First-principles data

| Crystal | Space group | System | Method | Remark | Result |
|---|---|---|---|---|---|
| the reaction Al(CH3CH(CH2)CH3)(EtCp)* → Al(CH3CH(CH2)CH3)* + (EtCp)* on Al/Ir-terminated IrAl(110) | - | - | rev-vdW-DF2 | - | Al-C distance in the transition state (breaking bond) 2.50 Å; magnitude of the transition state's imaginary frequency (rigid slab) 119 cm-1; net Bader charge on the adsorbate in the transition state 0.67 e; zero-point correction to the forward barrier -0.01 eV |
| nickel monosilicide | Pnma | MnP-type phase, lattice parameters b < a < c, shear deformation in the (100)[010] system with relaxation of the other stresses | DFT-PBEsol | not checked against measurements; not well converged with the k-mesh, so an early peak may not be real | engineering shear strain at the peak stress 10.5 % |
| elementary step TaBr5(ads) + Al(ads) → TaBr4(ads) + AlBr(ads) on the Al-terminated (110) surface of Al3Ta | - | - | RPBE//rev-vdW-DF2 | this method puts whole depositions too far uphill; the surface itself rearranges | reaction energy (each species adsorbed separately) -0.83 eV |
| amorphous Ga2O3 | - | O atom (bonded to 3 Ga; 2.97 Å from the defect) at interstitial H (charge -1; as a hydroxyl; nearest metals Ga at 2.4 Å, Ga at 2.4 Å, Ga at 2.8 Å, Ga at 3.0 Å and Ga at 3.3 Å) | DFT (r2SCAN) | such values missed their lab check; a learned potential made the glass; metals trap two of the electrons, and in HSE06 such forms are almost never as stable as charge +1; includes a lasting rearrangement of the glass | quadrupole coupling C_Q of ¹⁷O 5.36 MHz; field-gradient asymmetry η 0.87 |
| Sn-O bond breaking by HF2⁻(aq) in SnO2 modeled as a Sn(OH)3-OSn(OH)3 cluster | - | no further explicit waters, etchant at 1 mol/L, a path on which the metal first binds the new group | ωB97M-V/SMD//B3LYP-D4 | this method missed its lab check; includes the metal's uptake of water; the metal may hold too few waters; with so few waters the separated reactants lie too high, so the etchant seems too reactive; forms with a further bridge, which can be much lower, were left out | electronic energy of the reactant complex relative to the separated reactants -66.1 kJ/mol; electronic energy of the first transition state relative to the separated reactants (Sn-F forms and H transfer) -57.8 kJ/mol; electronic energy of the intermediate relative to the separated reactants (with the bond whole and a new group other than water on the metal) -108.1 kJ/mol; electronic energy of the second transition state relative to the separated reactants (Sn-O breaks and H transfer) -50.3 kJ/mol; electronic energy of the product complex relative to the separated reactants -137.6 kJ/mol |
| RP-type layered perovskite Sr2TiO4 | - | (001) film clamped to the lattice of LaNiO3, space group I4/mmm, the ideal Ruddlesden-Popper cell's axes a ≤ b | PBEsol on r2SCAN+rVV10 geometries | this method missed its lab check | optical permittivity along a 5.20; optical permittivity along b 5.20; optical permittivity along c 4.79 |
| RhCl(PF3)2* + H* → Rh(PF3)2* + HCl* step on the (110) surface of RhAl with mixed Al/Rh termination | - | - | harmonic transition-state theory on r2SCAN+rVV10//rev-vdW-DF2 | the same calculation in rev-vdW-DF2 missed its lab check on barriers; only an estimate, as no saddle converged | log10 of the forward rate constant in s⁻¹ (200 °C, per site at unit coverages) 5.2; log10 of the forward rate constant in s⁻¹ (300 °C, per site at unit coverages) 6.9; log10 of the forward rate constant in s⁻¹ (400 °C, per site at unit coverages) 8.2; log10 of the backward rate constant in s⁻¹ (300 °C, per site at unit coverages) 13.1 |
| D019 MoRh3 | P63/mmc | crystal structure from r2SCAN | LAK | - | product ρλ of resistivity and mean free path (constant mean free path, along a) 9.86 ×10⁻¹⁶ Ω m²; product ρλ of resistivity and mean free path (constant mean free path, along c) 7.63 ×10⁻¹⁶ Ω m²; product ρλ of resistivity and mean free path (constant mean free path, from the conductivity's mean over directions) 8.98 ×10⁻¹⁶ Ω m² |